Calculated properties

rev-vdW-DF2 predicts that the reaction Rh(EtCp)(chd)* + O* → Rh(cyclo[C(CHCH3)CHCHCHCH])(chd)* + OH* on Rh(211) precovered with 7.9 O per nm² (1.78 nm² cell, chd: 1,3-cyclohexadiene) (remark: this method missed its lab check on clean surfaces' barriers; the layer rearranges into a higher form than its reference, and a lower one may exist; the clean surface's cell may differ in width; it binds differently on the clean surface) has a change in apparent activation energy relative to the clean surface, both measured from the gas phase of 1.70 eV.

PBEsol gives the band of the bend of OH bonded to two Hf (the 3rd highest in wavenumber of 3 such; 2 modes per cell) at the reacting site after the step N-H* + HfCl4 → N-HfCl3* + HCl on aminated monoclinic HfO2(001), with 3.8 bridging NH2 and 3.8 bridging OH per nm² (1.1 nm² cell) (remark: not checked against measurements; the product may have lower forms) a per-cell infrared absorption intensity for light polarized normal to the surface of 20 km/mol.

RPBE predicts that a perfect crystal of hcp Ru (tension normal to (10-11) at 0 K, lateral lattice fixed, no shear, smallest cell so no slip is possible, tensile stress positive) has an axial stress at an applied strain of 0% of -0.1 GPa, an axial stress at an applied strain of 3% of 14.3 GPa, an axial stress at an applied strain of 6% of 25.0 GPa, an axial stress at an applied strain of 9% of 32.6 GPa, an axial stress at an applied strain of 12% of 37.7 GPa and an axial stress at an applied strain of 15% of 40.6 GPa.

r2SCAN predicts that an O atom (bonded to 2 Ga and 1 Zn; 3.09 Å from the defect) at an O vacancy (charge +2; the missing O was bonded to 3 In; nearest metals In at 2.2 Å, In at 2.4 Å, In at 2.7 Å, Ga at 2.8 Å and Zn at 3.3 Å) in amorphous 2:3:1 indium-gallium-zinc oxide (remark: not checked against measurements; a learned potential made the glass; without the cell's charged background, about 0.2 eV higher per unit of positive charge; with the core hole its sign may differ) has an O 1s BE shift (initial state only) vs. mean O BE of the defect-free film of 0.09 eV and a change in the atom's initial-state O 1s binding energy on introducing the defect of 0.61 eV.

rev-vdW-DF2 gives the band of the O-H stretch of weakly hydrogen-bonded OH bonded to two Al and Mo (one mode per cell) at the reacting site before the step O-H* + (O)2MoF4* → (O)3MoF3* + HF (earlier: MoF6 binds at O-H and loses F as HF, then the grafted group loses F as HF to another O-H) on hydroxylated α-Al2O3(0001) surface with 15.3 bridging OH groups per nm² (cell area 1.4 nm²) (remark: not checked against measurements) a per-cell infrared absorption intensity for light polarized normal to the surface of 1.3 km/mol.

PBEsol predicts that the band of the Si-O stretch of OH bonded to Si (the lower in wavenumber of 2 such; one mode per cell) at the reacting site before the step O-Hf(C5H5)(NMe2)2* → O-HfH(C5H5)(NMe2)* + MeN=CH2 (earlier: HfCp(NMe2)3 binds at O-H and loses NMe2 as HNMe2) on Q³ α-cristobalite SiO2(101) surface (4.9 SiOH nm⁻²) (cell area 1.6 nm²) (remark: such values missed their lab check in r2SCAN+rVV10) has a wave number (harmonic) of 894 cm-1.

optB86b-vdW on r2SCAN geometries gives In diffusion by exchange with a vacancy in tantalum disilicide (TaSi2) (P6222, hexagonal) (substitutional on the Si site, paired with V_Si) (remark: not checked against measurements) a vacancy–solute binding energy, positive for attraction of 0.23 eV.

r2SCAN-D4//ωB97X-D3(BJ) gives the gas-phase conversion of InF3 to In(CH3CH2O)F2 via protonolysis by CH3CH2OH with release of HF a ΔH of reaction at 298 K of 16.0 kJ mol⁻¹.

PBEsol on rescaled r2SCAN geometries gives a free-standing 1.9 nm thick (10-11) film of Re (P63/mmc) (18 atomic layers, both faces Re-terminated and cut 0.35 Å above the next layer) an electronic density of states at the Fermi energy, N(EF) of 0.849 states/(eV atom).

r2SCAN predicts that ZrO2:Mg (Pca2₁, 6.25% cation-site substitution, 3.12% of O sites vacant for charge balance) ((001) film, εxx = εyy = 0%, single SQS cell (Zr30Mg2O62), lowest unconstrained switching pathway found, 32 f.u. switched) (remark: not checked against measurements; the polar phase is strongly distorted; its saddle is one of uniform reversal) has a ferroelectric switching barrier of 13.1 meV per formula unit.

G0W0@ωB97X-D3(BJ)//ωB97X-D3(BJ) predicts that gaseous GeMeCl3 (name: trichloro(methyl)germane) has an EB of occupied level 1 (numbered from the HOMO, degenerate levels grouped) of 11.8 eV, an EB of occupied level 2 (numbered from the HOMO, degenerate levels grouped) of 12.0 eV, an EB of occupied level 3 (numbered from the HOMO, degenerate levels grouped) of 12.5 eV, an EB of occupied level 4 (numbered from the HOMO, degenerate levels grouped) of 14.0 eV, an EB of occupied level 5 (numbered from the HOMO, degenerate levels grouped) of 15.6 eV and an EB of occupied level 6 (numbered from the HOMO, degenerate levels grouped) of 18.0 eV.

LDA on rescaled PBEsol geometries gives the loosely packed step along the [11-2] direction on the (111) facet of nickel disilicide (NiSi2) (fluorite structure, unreconstructed, full Si-Ni-Si trilayer termination, single-layer step on vicinal (375), terrace width 9.5 Å, most stable edge in PBEsol at midpoint chemical potentials, lowest-coordinated edge atom 5-fold Si, 1 excess Si per period relative to bulk and terraces) (remark: the same calculation in r2SCAN+rVV10 missed its lab check) a formation energy per step period at the center of the chemical potential range bounded by the pure elements of 1226 meV, a step energy per unit length at chemical potentials midway between the pure-element limits of 186.6 meV/Å, a step formation energy per period in the Ni-rich limit (μ_Ni of pure Ni) of 1571 meV and a step formation energy per period in the Si-rich limit (μ_Si of pure Si) of 880 meV.

PBE0-D3(BJ)//ωB97X-D3(BJ) gives an intermediate of the gas-phase ligand exchange MoOCl3 + Al(C2H5)3 → MoO(C2H5)Cl2 + Al(C2H5)2Cl (doublet, with both the old and the new bonds, off the path) (remark: not checked against measurements) an enthalpy change from the free reactants at 298 K of -115.6 kJ mol⁻¹.

r2SCAN gives a Zn atom (bonded to 3 O and 1 H; to 4 O without the defect; 1.86 Å from the defect) at an O vacancy holding one H (charge +1; as H on metal; the missing O was bonded to 4 Zn; nearest metals Zn at 1.9 Å, Zn at 1.9 Å, Zn at 2.0 Å, Zn at 2.5 Å and Zn at 3.5 Å) in In-Zn-O in the amorphous phase (In:Zn at. ratio 1:2) (remark: such values missed their lab check; a learned potential made the glass) a C_Q(⁶⁷Zn) of -20.8 MHz and an EFG tensor asymmetry of 0.79.

G0W0@ωB97X-D3(BJ)//ωB97X-D3(BJ) gives gaseous BH(NEtMe) (name: (ethylmethylamido)hydridoboron) (remark: not checked against measurements) an EB of occupied level 7 (numbered from the HOMO, degenerate levels grouped) of 13.6 eV, an EB of occupied level 8 (numbered from the HOMO, degenerate levels grouped) of 14.1 eV, an EB of occupied level 9 (numbered from the HOMO, degenerate levels grouped) of 14.4 eV, an EB of occupied level 10 (numbered from the HOMO, degenerate levels grouped) of 15.1 eV, an EB of occupied level 11 (numbered from the HOMO, degenerate levels grouped) of 15.5 eV and an EB of occupied level 12 (numbered from the HOMO, degenerate levels grouped) of 16.3 eV.

RPBE//rev-vdW-DF2 gives CH3NCH2 adsorbed on Co/Si-terminated CoSi2(110) (remark: the same calculation in rev-vdW-DF2 missed its lab check on binding energies) a Gibbs adsorption energy within the harmonic approximation at 200 °C and 10 Pa of 0.21 eV, a Gibbs adsorption energy within the harmonic approximation at 300 °C and 10 Pa of 0.48 eV and a Gibbs adsorption energy within the harmonic approximation at 400 °C and 10 Pa of 0.75 eV.